When trigonal AgC<sub>2</sub>N<sub>3</sub> [P3<sub>1</sub>21, #152] is calculated with r2SCAN+rVV10 shifted to the HSE06 gap, the photon energy at which the direct absorption coefficient reaches 1 μm⁻¹ is 4.52 eV, the calculated energy difference ΔE (absorption onset minus band gap) is 0.15 eV, the photon energy at which the direct absorption coefficient reaches 10 μm⁻¹ is 4.71 eV, the α<sub>direct</sub> at λ = 589 nm is 0.00 per μm and the theoretical maximum power conversion efficiency of a 0.5 μm thick solar cell from direct absorption is 0.0 %.

We ran r2SCAN shifted to the HSE06 gap on monoclinic Al<sub>2</sub>Cu<sub>2</sub>SeS<sub>3</sub> [C2, #5] and found that its photon energy at which the direct absorption coefficient reaches 1 μm⁻¹ is 3.08 eV, its calculated energy difference ΔE (absorption onset minus band gap) is 0.22 eV, its photon energy at which the direct absorption coefficient reaches 10 μm⁻¹ is 4.04 eV, its α<sub>direct</sub> at λ = 589 nm is 0.00 per μm and its theoretical maximum power conversion efficiency of a 0.5 μm thick solar cell from direct absorption is 4.2 %.

When C8H6Cl4CuN4 [P21/c] is calculated with r2SCAN+rVV10 shifted to the HSE06 gap, the photon energy at which the direct absorption coefficient reaches 1 μm⁻¹ is 3.39 eV, the calculated energy difference ΔE (absorption onset minus band gap) is 0.09 eV, the photon energy at which the direct absorption coefficient reaches 10 μm⁻¹ is 5.13 eV, the α<sub>direct</sub> at λ = 589 nm is 0.00 per μm and the theoretical maximum power conversion efficiency of a 0.5 μm thick solar cell from direct absorption is 1.2 %.

When Ca4Fe3CrO10 [P21/c] is calculated with r2SCAN+U shifted to the HSE06 gap, the photon energy at which the direct absorption coefficient reaches 1 μm⁻¹ is 3.38 eV, the calculated energy difference ΔE (absorption onset minus band gap) is 0.34 eV, the photon energy at which the direct absorption coefficient reaches 10 μm⁻¹ is 3.67 eV, the α<sub>direct</sub> at λ = 589 nm is 0.00 per μm and the theoretical maximum power conversion efficiency of a 0.5 μm thick solar cell from direct absorption is 1.8 %.

We ran r2SCAN+rVV10 shifted to the HSE06 gap on the cesium rubidium potassium bromide CsRb2KBr4 [P2/m, no. 10] and found that its photon energy at which the direct absorption coefficient reaches 1 μm⁻¹ is 5.50 eV, its calculated energy difference ΔE (absorption onset minus band gap) is 0.03 eV, its photon energy at which the direct absorption coefficient reaches 10 μm⁻¹ is 6.33 eV, its α<sub>direct</sub> at λ = 589 nm is 0.00 per μm and its theoretical maximum power conversion efficiency of a 0.5 μm thick solar cell from direct absorption is 0.0 %.

We ran r2SCAN shifted to the HSE06 gap on tetragonal YNaTe<sub>4</sub>O<sub>10</sub> [P4<sub>2</sub>/nbc, #133] and found that its photon energy at which the direct absorption coefficient reaches 1 μm⁻¹ is 4.54 eV, its calculated energy difference ΔE (absorption onset minus band gap) is 0.04 eV, its photon energy at which the direct absorption coefficient reaches 10 μm⁻¹ is 5.10 eV, its α<sub>direct</sub> at λ = 589 nm is 0.00 per μm and its theoretical maximum power conversion efficiency of a 0.5 μm thick solar cell from direct absorption is 0.0 %.

We ran r2SCAN+U shifted to the HSE06 gap on monoclinic BaCo<sub>2</sub>P<sub>2</sub>O<sub>8</sub> [P2<sub>1</sub>/c, #14] and found that its photon energy at which the direct absorption coefficient reaches 1 μm⁻¹ is 5.12 eV, its calculated energy difference ΔE (absorption onset minus band gap) is 0.13 eV, its photon energy at which the direct absorption coefficient reaches 10 μm⁻¹ is 6.15 eV, its α<sub>direct</sub> at λ = 589 nm is 0.00 per μm and its theoretical maximum power conversion efficiency of a 0.5 μm thick solar cell from direct absorption is 0.0 %.

When C14H10Cl4Fe2N8 [P21/c] is calculated with r2SCAN+rVV10 shifted to the HSE06 gap, the photon energy at which the direct absorption coefficient reaches 1 μm⁻¹ is 3.00 eV, the calculated energy difference ΔE (absorption onset minus band gap) is 0.05 eV, the photon energy at which the direct absorption coefficient reaches 10 μm⁻¹ is 3.46 eV, the α<sub>direct</sub> at λ = 589 nm is 0.00 per μm and the theoretical maximum power conversion efficiency of a 0.5 μm thick solar cell from direct absorption is 4.4 %.

We ran r2SCAN+rVV10 shifted to the HSE06 gap on triclinic C<sub>13</sub>H<sub>21</sub>NaO<sub>4</sub> [P1, #1] and found that its photon energy at which the direct absorption coefficient reaches 1 μm⁻¹ is 5.23 eV, its calculated energy difference ΔE (absorption onset minus band gap) is 0.00 eV, its photon energy at which the direct absorption coefficient reaches 10 μm⁻¹ is 5.35 eV, its α<sub>direct</sub> at λ = 589 nm is 0.00 per μm and its theoretical maximum power conversion efficiency of a 0.5 μm thick solar cell from direct absorption is 0.0 %.

When orthorhombic C<sub>7</sub>H<sub>3</sub>N<sub>3</sub>O<sub>4</sub> [Pbcn, #60] is calculated with r2SCAN+rVV10 shifted to the HSE06 gap, the photon energy at which the direct absorption coefficient reaches 1 μm⁻¹ is 3.45 eV, the calculated energy difference ΔE (absorption onset minus band gap) is 0.09 eV, the photon energy at which the direct absorption coefficient reaches 10 μm⁻¹ is 3.91 eV, the α<sub>direct</sub> at λ = 589 nm is 0.00 per μm and the theoretical maximum power conversion efficiency of a 0.5 μm thick solar cell from direct absorption is 1.4 %.

We ran r2SCAN shifted to the HSE06 gap on apatite-type Sr<sub>5</sub>P<sub>3</sub>O<sub>12</sub>Br and found that its photon energy at which the direct absorption coefficient reaches 1 μm⁻¹ is 7.07 eV, its calculated energy difference ΔE (absorption onset minus band gap) is 0.36 eV, its photon energy at which the direct absorption coefficient reaches 10 μm⁻¹ is 7.73 eV, its α<sub>direct</sub> at λ = 589 nm is 0.00 per μm and its theoretical maximum power conversion efficiency of a 0.5 μm thick solar cell from direct absorption is 0.0 %.

We ran r2SCAN+U shifted to the HSE06 gap on triclinic CrSiF<sub>6</sub> [P-1, #2] and found that its photon energy at which the direct absorption coefficient reaches 1 μm⁻¹ is 4.20 eV, its calculated energy difference ΔE (absorption onset minus band gap) is 0.04 eV, its photon energy at which the direct absorption coefficient reaches 10 μm⁻¹ is 9.35 eV, its α<sub>direct</sub> at λ = 589 nm is 0.00 per μm and its theoretical maximum power conversion efficiency of a 0.5 μm thick solar cell from direct absorption is 0.0 %.

We ran r2SCAN+U+rVV10 shifted to the HSE06 gap on Tutton salt (NH<sub>4</sub>)<sub>2</sub>Be<sub>2</sub>NiF<sub>8</sub>·6H<sub>2</sub>O and found that its photon energy at which the direct absorption coefficient reaches 1 μm⁻¹ is 7.47 eV, its calculated energy difference ΔE (absorption onset minus band gap) is 0.94 eV, its photon energy at which the direct absorption coefficient reaches 10 μm⁻¹ is 8.14 eV, its α<sub>direct</sub> at λ = 589 nm is 0.00 per μm and its theoretical maximum power conversion efficiency of a 0.5 μm thick solar cell from direct absorption is 0.0 %.

We ran r2SCAN+rVV10 shifted to the HSE06 gap on orthorhombic TaK<sub>3</sub>S<sub>4</sub> [Pnma, #62] and found that its photon energy at which the direct absorption coefficient reaches 1 μm⁻¹ is 3.94 eV, its calculated energy difference ΔE (absorption onset minus band gap) is 0.21 eV, its photon energy at which the direct absorption coefficient reaches 10 μm⁻¹ is 4.03 eV, its α<sub>direct</sub> at λ = 589 nm is 0.00 per μm and its theoretical maximum power conversion efficiency of a 0.5 μm thick solar cell from direct absorption is 0.1 %.

When C5H8O4 [C2/c] is calculated with r2SCAN+rVV10 shifted to the HSE06 gap, the photon energy at which the direct absorption coefficient reaches 1 μm⁻¹ is 7.06 eV, the calculated energy difference ΔE (absorption onset minus band gap) is 0.24 eV, the photon energy at which the direct absorption coefficient reaches 10 μm⁻¹ is 7.80 eV, the α<sub>direct</sub> at λ = 589 nm is 0.00 per μm and the theoretical maximum power conversion efficiency of a 0.5 μm thick solar cell from direct absorption is 0.0 %.

When orthorhombic ScBiO<sub>3</sub> [Pnma, #62] is calculated with r2SCAN shifted to the HSE06 gap, the photon energy at which the direct absorption coefficient reaches 1 μm⁻¹ is 4.09 eV, the calculated energy difference ΔE (absorption onset minus band gap) is 0.20 eV, the photon energy at which the direct absorption coefficient reaches 10 μm⁻¹ is 4.66 eV, the α<sub>direct</sub> at λ = 589 nm is 0.00 per μm and the theoretical maximum power conversion efficiency of a 0.5 μm thick solar cell from direct absorption is 0.0 %.

When orthorhombic EuLiO<sub>2</sub> [Pnma, #62] is calculated with r2SCAN shifted to the HSE06 gap, the photon energy at which the direct absorption coefficient reaches 1 μm⁻¹ is 3.64 eV, the calculated energy difference ΔE (absorption onset minus band gap) is 0.35 eV, the photon energy at which the direct absorption coefficient reaches 10 μm⁻¹ is 3.77 eV, the α<sub>direct</sub> at λ = 589 nm is 0.00 per μm and the theoretical maximum power conversion efficiency of a 0.5 μm thick solar cell from direct absorption is 0.8 %.

When monoclinic LiCd<sub>2</sub>Se<sub>2</sub>O<sub>7</sub>H [P2<sub>1</sub>/c, #14] is calculated with r2SCAN shifted to the HSE06 gap, the photon energy at which the direct absorption coefficient reaches 1 μm⁻¹ is 5.16 eV, the calculated energy difference ΔE (absorption onset minus band gap) is 0.04 eV, the photon energy at which the direct absorption coefficient reaches 10 μm⁻¹ is 5.61 eV, the α<sub>direct</sub> at λ = 589 nm is 0.00 per μm and the theoretical maximum power conversion efficiency of a 0.5 μm thick solar cell from direct absorption is 0.0 %.

When orthorhombic C<sub>8</sub>H<sub>5</sub>F<sub>6</sub>NO<sub>4</sub>S<sub>2</sub> [Fdd2, #43] is calculated with r2SCAN+rVV10 shifted to the HSE06 gap, the photon energy at which the direct absorption coefficient reaches 1 μm⁻¹ is 5.37 eV, the calculated energy difference ΔE (absorption onset minus band gap) is 0.00 eV, the photon energy at which the direct absorption coefficient reaches 10 μm⁻¹ is 5.37 eV, the α<sub>direct</sub> at λ = 589 nm is 0.00 per μm and the theoretical maximum power conversion efficiency of a 0.5 μm thick solar cell from direct absorption is 0.0 %.

When triclinic SnMgGe<sub>2</sub>Cl<sub>8</sub> [P-1, #2] is calculated with r2SCAN+rVV10 shifted to the HSE06 gap, the photon energy at which the direct absorption coefficient reaches 1 μm⁻¹ is 3.84 eV, the calculated energy difference ΔE (absorption onset minus band gap) is 0.21 eV, the photon energy at which the direct absorption coefficient reaches 10 μm⁻¹ is 4.05 eV, the α<sub>direct</sub> at λ = 589 nm is 0.00 per μm and the theoretical maximum power conversion efficiency of a 0.5 μm thick solar cell from direct absorption is 0.2 %.

When stronalsite (Al<sub>4</sub>SrNa<sub>2</sub>Si<sub>4</sub>O<sub>16</sub>) is calculated with r2SCAN shifted to the HSE06 gap, the photon energy at which the direct absorption coefficient reaches 1 μm⁻¹ is 7.40 eV, the calculated energy difference ΔE (absorption onset minus band gap) is 0.78 eV, the photon energy at which the direct absorption coefficient reaches 10 μm⁻¹ is 8.16 eV, the α<sub>direct</sub> at λ = 589 nm is 0.00 per μm and the theoretical maximum power conversion efficiency of a 0.5 μm thick solar cell from direct absorption is 0.0 %.

We ran r2SCAN+rVV10 shifted to the HSE06 gap on GdSBr [P21/c] and found that its photon energy at which the direct absorption coefficient reaches 1 μm⁻¹ is 3.59 eV, its calculated energy difference ΔE (absorption onset minus band gap) is 0.03 eV, its photon energy at which the direct absorption coefficient reaches 10 μm⁻¹ is 3.98 eV, its α<sub>direct</sub> at λ = 589 nm is 0.00 per μm and its theoretical maximum power conversion efficiency of a 0.5 μm thick solar cell from direct absorption is 0.9 %.

When orthorhombic Ge<sub>2</sub>O<sub>7</sub>S [Pmn2<sub>1</sub>, #31] is calculated with r2SCAN+rVV10 shifted to the HSE06 gap, the photon energy at which the direct absorption coefficient reaches 1 μm⁻¹ is 5.83 eV, the calculated energy difference ΔE (absorption onset minus band gap) is 0.38 eV, the photon energy at which the direct absorption coefficient reaches 10 μm⁻¹ is 6.84 eV, the α<sub>direct</sub> at λ = 589 nm is 0.00 per μm and the theoretical maximum power conversion efficiency of a 0.5 μm thick solar cell from direct absorption is 0.0 %.

When Na2HfTe3O12 [R-3m] is calculated with r2SCAN shifted to the HSE06 gap, the photon energy at which the direct absorption coefficient reaches 1 μm⁻¹ is 4.24 eV, the calculated energy difference ΔE (absorption onset minus band gap) is 0.76 eV, the photon energy at which the direct absorption coefficient reaches 10 μm⁻¹ is 4.74 eV, the α<sub>direct</sub> at λ = 589 nm is 0.00 per μm and the theoretical maximum power conversion efficiency of a 0.5 μm thick solar cell from direct absorption is 0.0 %.